Computed values

r²SCAN on HSE06 geometries predicts that the complex formed by a nitrogen vacancy and germanium replacing aluminum (V_N–Ge_Al) in 2H-AlN (charge -3, spin 1/2, about Cs symmetry, nucleus: Ge with 3 Al at 2.34 to 2.37 Å, part of the defect and with the most spin) has a ⁷³Ge quadrupolar coupling constant of -105 MHz and a Voronoi spin population of the atom of 0.380 electrons.
transition-state theory on r²SCAN+rVV10 predicts that one triplet O2 molecule in non-crystalline SiOₓ of composition x = 1.5 (Si44O66 cell) (at one cell's bottleneck, in a ring of 7 Si and 5 O atoms, centred 2.14 Å from the nearest atom of the undisturbed glass, closest contact O to O 2.55 Å) (remark: not checked against measurements; the glass is a bond-switching model; the search can miss sites where the gas takes an electron or reacts; uncertain by an order of magnitude or more; a real film may be far more permeable) has a log10 of that cell's dilute-gas permeability in mol/(m s Pa) at 25 °C of -25.0, a log10 of that cell's dilute-gas permeability in mol/(m s Pa) at 200 °C of -21.4, a log10 of that cell's dilute-gas permeability in mol/(m s Pa) at 400 °C of -19.6 and a log10 of that cell's dilute-gas permeability in mol/(m s Pa) at 900 °C of -17.5.
DFT (r2SCAN) predicts that Si on Ga's site with added H near the interface of SiO2 on the polar faces of GaN (3.3 Å into the GaN from interface 1, the Ga face, (0001), of GaN against SiO2) (remark: one site in one model; shallow levels aren't counted; its depth differs with its charge) has an equilibrium trap charge state with the Fermi level at Ev of GaN of 2 e and a stable charge state at the CBM of GaN of 0.00 e.
r²SCAN on HSE06 geometries gives the complex formed by interstitial oxygen and sulfur replacing carbon (O_i–S_C) in 4H-SiC (No. 186) (4H polytype, charge +1, spin 1/2, on the quasi-cubic site of C, about C1 symmetry) (remark: this charge is never the stable one) a net spin magnetization summed over all C sites of 0.79 electrons, a net spin magnetization summed over all O sites of 0.12 electrons, a net spin magnetization summed over all S sites of 0.00 electrons and a net spin magnetization summed over all Si sites of 0.09 electrons.
r²SCAN+rVV10 gives wurtzite GaN with 8.33% Ca and 4.17% Nb on the cation sublattice (stress-free, one quasi-random Ga42Ca4Nb2N48 cell) (remark: this method missed its lab check) a high-frequency dielectric constant perpendicular to the c axis of 5.66 and an electronic dielectric constant along [0001] of 5.82.
rev-vdW-DF2 predicts that the reaction SiH3N(CH3)2* → SiH2N(CH3)2* + H* on Si-terminated tetragonal MoSi2(112) precovered with 14.5 F per nm² (1.24 nm² cell) (remark: the layer has a lower arrangement that the search missed; the barrier may be too high, as the path starts above the reactants' lowest state; the surface itself rearranges; the layer rearranges into a higher form than its reference, and a lower one may exist; may include a further rebuilding of the surface) has a transition-state Si–H bond length for the bond being broken of 2.00 Å, a transition-state imaginary-mode wavenumber with immobile slab atoms, sign dropped of 689 1/cm, a q_Bader(ads) at the TS of 0.04 e and a zero-point energy correction to the forward activation energy of -0.07 eV.
DFT (r2SCAN) gives B-site-doped BAs (F-43m) with 5.7×10²⁰ Zn atoms per cm³ (1.56% of that sublattice) (periodic array of neutral dopants, at the undoped r2SCAN lattice, no spin-orbit coupling) (remark: not checked against measurements) a number of mobile holes per impurity atom of 1.
DFT (r2SCAN) predicts that a periodically ordered alloy containing 1 In_Ru per 16 Ru lattice sites in Ru (No. 194) (neutral Ru15In cell of symmetry P-6m2) (remark: good to about 1 Å³) has a volume change per In atom relative to the pure host of 6.1 Å³.
BEEF-vdW on rescaled rev-vdW-DF2 geometries predicts that inward carbon diffusion at NiAl(100) (Al-terminated) (1.5 C atoms/nm², from its most stable site on the surface to that up to 2.15 Å deep) (remark: not checked against measurements; the saddle leads to a state with a displaced host atom) has an energy barrier for the entire pathway, neglecting zero-point vibrational energy of 2.18 eV.
r²SCAN with HSE06 band edges gives K on Ga's site in Ga7AlAs8 (F-43m) (an ordered alloy, on the 24g site with 4 As neighbours at a mean 2.46 Å) (remark: a further charge may be stable) a highest stable defect charge state of 0.00 e and a lowest stable charge state of -2 e.
DFT (r2SCAN) gives a Ga atom (bonded to 4 O; 2.69 Å from the defect) at an O vacancy (charge +2; the missing O was bonded to 1 Ga and 3 Zn; nearest metals Zn at 2.4 Å, Zn at 2.5 Å, Zn at 2.6 Å, Ga at 2.7 Å and In at 3.1 Å) in amorphous 3:2:1 indium-gallium-zinc oxide (remark: such values missed their lab check; a learned potential made the glass) a ⁷¹Ga NMR quadrupolar coupling parameter C_Q of 26.7 MHz and an electric-field-gradient (EFG) asymmetry η of 0.84.
r²SCAN ΔSCF on HSE06 geometries predicts that an Al atom (bonded to 3 O at 1.75 to 1.77 Å and 1 N at 1.88 Å; bonded to the added N; 1.8 Å into the amorphous Al2O3 from the interface) at an O vacancy with 2 N in place of 2 O beside it (charge +3; spin moment 1 μB; 0.5 Å into the amorphous Al2O3 from the interface) in a stack of amorphous Al2O3 on amorphous InGaZnO4 (remark: atoms' shifts narrowly missed their lab check; one small model of the interface; the mean of any spin-split line; includes a wider rearrangement of the stack; an unsure alignment; atoms move off their sites; the frozen core made Al's shifts 12% off in test molecules) has a defect-induced shift in the Al 2p binding energy of the same atom of 0.55 eV.